Simulation summary

Calculations on TiCoNiZn (space group I-4m2) with HSE06 (remark: doubtful: it includes the strain energy of another functional's geometry) yield a formation energy of -0.23 eV atom⁻¹.
With LDA, we obtain for a sheet of InSbTe3 (space group P2/m) (1L nanosheet) (remark: doubtful: it includes the strain energy of another functional's geometry) a formation energy of -0.11 eV atom⁻¹.
With vdW-DF2, we obtain for CeAgSi2 (space group Cmcm) (remark: doubtful: it includes the strain energy of another functional's geometry) a formation energy of -0.20 eV atom⁻¹.
With r2SCAN, we obtain for ScHfZrTi5 (space group Amm2) a formation energy of 0.04 eV atom⁻¹.
With r2SCAN+D3(BJ), we obtain for AuAg3 (space group C2/m) a formation energy of -0.05 eV atom⁻¹.
Calculations on Sc5RhAg4 (space group P4/mmm) with r2SCAN yield a formation energy of -0.44 eV atom⁻¹.
Calculations on ScIn3Al3N7 (space group Cm) with r2SCAN yield a formation energy of -0.97 eV atom⁻¹.
With MACE-MPA-0 (machine-learned potential), we obtain for CuHg2AlSe4 (space group I-4) a formation energy of -0.42 eV atom⁻¹.
With HSE06, we obtain for cotunnite-type CaH2 (space group Pnma) a formation energy of -0.61 eV atom⁻¹. In experiments on it, the formation enthalpy is -186.2 kJ/mol, or -0.6433 eV/atom (298 K).
Calculations on BeZnCuGaS4 (space group I-4) with r2SCAN yield a formation energy of -0.91 eV atom⁻¹.
With rev-vdW-DF2, we obtain for Ta4Mo3 (space group P6/mmm) (remark: doubtful: it includes the strain energy of another functional's geometry) a formation energy of 0.00 eV atom⁻¹.
Calculations on Ta3VPt8Ni4 (space group I222) with HSE06 (remark: doubtful: it includes the strain energy of another functional's geometry) yield a formation energy of -0.68 eV atom⁻¹.